{"compound": "bare Mo(110)", "system": "reaction Mo(NtBu)2(NMe2)2 → Mo(NtBu)(NMe2)2* + NtBu* (Mo(NtBu)2(NMe2)2 = bis(tert-butylimido)bis(dimethylamido)molybdenum) at a full inhibitor layer of 3-hexyne (bound by hexyne → C6H9* + ½ H2; 3.3 per nm²), less one molecule per cell,, 1.54 nm² cell", "method": "rev-vdW-DF2//r2SCAN+rVV10", "remark": "not checked against measurements; a higher saddle may lie on the way; from a constrained structure, not a true saddle; the inhibitors move aside, over an unknown barrier", "ETS relative to the separated reactants [eV]": 2.53, "activation energy Ea referenced to the adsorbed state [eV]": 3.31, "change in transition-state energy due to the inhibitor (inhibited − uninhibited, most favorable site on each) [eV]": 6.73}
{"compound": "amorphous Si3N4 surface with 4.3 NH2 nm⁻² and 4.3 NH nm⁻²", "system": "reaction [CH3O3S]* + Hf(NMe2)4 → NMe2* + [CH3O3S]Hf(NMe2)3 (Hf(NMe2)4 = tetrakis(dimethylamido)hafnium) at a full inhibitor layer of methanesulfonic acid (bound by MeSO3H + NH2* → CH3SO3* + NH3; 3.4 per nm²), less one molecule per cell,, 1.16 nm² cell", "method": "ωB97M-V//r2SCAN+rVV10", "remark": "not checked against measurements; an unconfirmed saddle; its edge-sharing tetrahedra may be unusually reactive; one patch of a glass that a learned potential made; the slab has a lower form", "ETS relative to the separated reactants [eV]": 0.42, "activation energy Ea referenced to the adsorbed state [eV]": 1.57}
{"compound": "methylated a-SiO2 (SiOCH model) with 2.8 Si-CH3 and 1.4 OH per nm²", "system": "reaction O-H* + Ru(EtCp)2 → O-Ru(EtCp)* + EtCpH (Ru(EtCp)2 = bis(ethylcyclopentadienyl)ruthenium) at a full inhibitor layer of acetic acid (bound by AcOH + OH* → C2H3O2* + H2O; 0.7 per nm²), 1.45 nm² cell", "method": "r2SCAN+rVV10", "remark": "not checked against measurements; one patch of a glass that a learned potential made; the slab may have a lower form", "ETS relative to the separated reactants [eV]": 1.72, "activation energy Ea referenced to the adsorbed state [eV]": 2.41, "change in transition-state energy due to the inhibitor (inhibited − uninhibited, most favorable site on each) [eV]": 0.54, "reaction energy from the separated reactants to the adsorbed products [eV]": 0.95, "E(separated products) − E(separated reactants) [eV]": 2.50}
{"compound": "amorphous Al2O3 surface with an OH density of 7.2 nm⁻²", "system": "reaction O-[C4H12NSi]* + MoOCl4 → O-MoOCl3* + [C4H12NSi]Cl at a full inhibitor layer of bis(dimethylamino)dimethylsilane (bound by SiMe2(NMe2)2 + H* → SiC4H12N* + C2H7N; 1.8 per nm²), less one molecule per cell,, 1.11 nm² cell", "method": "HSE06-D3(BJ)//r2SCAN+rVV10", "remark": "not checked against measurements; an unconfirmed saddle; one patch of a glass that a learned potential made; other bonds change too; the slab has a lower form", "ETS relative to the separated reactants [eV]": -0.74, "activation energy Ea referenced to the adsorbed state [eV]": 0.58}
{"compound": "bare Ru(0001)", "system": "reaction [C4H7O2]* + Ru(EtCp)2 → EtCp* + [C4H7O2]Ru(EtCp)* (Ru(EtCp)2 = bis(ethylcyclopentadienyl)ruthenium) at a full inhibitor layer of butanoic acid (bound by nPrCOOH → C4H7O2* + ½ H2; 6.3 per nm²), 1.57 nm² cell", "method": "optB88-vdW//r2SCAN+rVV10", "remark": "not checked against measurements; a structure isn't fully relaxed; a surface atom is drawn up, over an unknown barrier; from a constrained structure, not a true saddle; its electronic state is in doubt", "ETS relative to the separated reactants [eV]": 10.50, "activation energy Ea referenced to the adsorbed state [eV]": 11.24}
{"compound": "amorphous HfO2 surface with an OH density of 6.7 nm⁻²", "system": "reaction O-H* + Hf(NEtMe)4 → O-Hf(NEtMe)3* + HNEtMe (Hf(NEtMe)4 = tetrakis(ethylmethylamido)hafnium) at a full inhibitor layer of acetylacetone (enol) (bound by Hacac + OH* → C5H7O2* + H2O; 3.3 per nm²), less one molecule per cell,, 1.19 nm² cell", "method": "HSE06-D3(BJ)//r2SCAN+rVV10", "remark": "not checked against measurements; one patch of a glass that a learned potential made", "ETS relative to the separated reactants [eV]": 0.69, "change in transition-state energy due to the inhibitor (inhibited − uninhibited, most favorable site on each) [eV]": 2.89, "reaction energy from the separated reactants to the adsorbed products [eV]": 0.70, "E(separated products) − E(separated reactants) [eV]": 1.05}
{"compound": "bare W(110)", "system": "reaction [C5H7O2]* + MoF6 → F* + [C5H7O2]MoF5* at a full inhibitor layer of acetylacetone (enol) (bound by Hacac → C5H7O2* + ½ H2; 2.7 per nm²), 1.48 nm² cell", "method": "optB88-vdW//r2SCAN+rVV10", "remark": "not checked against measurements; from a constrained structure, not a true saddle; its electronic state is in doubt", "ETS relative to the separated reactants [eV]": -0.17}
{"compound": "bare TiN(100)", "system": "reaction [C2H2N3]* + Ru(tmm)(CO)3 → [C2H2N3]Ru(tmm)(CO)2* + CO (Ru(tmm)(CO)3 = tricarbonyl(trimethylenemethane)ruthenium) at a full inhibitor layer of 1,2,4-triazole (bound by triazole → C2H2N3* + ½ H2; 5.6 per nm²), 1.78 nm² cell", "method": "optB88-vdW//r2SCAN+rVV10", "remark": "not checked against measurements; its electronic state is in doubt", "ETS relative to the separated reactants [eV]": 0.41, "activation energy Ea referenced to the adsorbed state [eV]": 1.15}